Computed values

With r2SCAN, we obtain for the (110) surface of delta-TiH2 (Fm-3m) (4.7 Å film) a N(E) within ~0.2 eV of E_F of 0.516 states/eV per atom.
Calculations on the (010) surface of LiSbSe2 (Cm) (8.6 Å film) with PBE yield a mean nearest-neighbour distance of 2.587 angstrom, a film thickness measured between the outermost atomic centers of 5.640 angstrom and a shortest nearest-neighbor distance of 2.511 angstrom.
With LDA, we obtain for the (112̄0) surface plane of MnBi (manganese bismuth) (P6₃/mmc, #194) (4.2 Å thick film) a work function Φ of 4.39 eV.
Calculations on a two-dimensional crystal of ordered Hf₀.₅Zr₀.₅S₂ (C2/m, #12) (2-layer slab) with HSE06@PBE yield a theoretical lowest direct bandgap of 2.136 eV.
With PBE, we obtain for the Al(Zn) defect (next to 1 S and 3 Se) in ordered ZnS₀.₅Se₀.₅ (P6₃mc, #186) (1-in-16 replacement) a ΔE_sub of 0.92 eV.
Calculations on a neutral C interstitial in MoSiC2 (P63mc) (32-atom cell) with PBE yield a N(E) within ~0.4 eV of E_F of 0.406 states/eV per atom.
With r2SCAN, we obtain for the neutral V(O) defect (site 2 of 3) in O4 Se2 Ti3 (C2, #5) (relative to the pure elements, supercell of 27 atoms) (remark: doubtful: it includes the strain energy of another functional's geometry) a formation energy E_f of 6.24 eV.
With PBE, we obtain for the (110) surface of NbAs (I41md) (8.5 Å film) (remark: doubtful: it includes the strain energy of another functional's geometry) an E_surf of 1.82 J/m².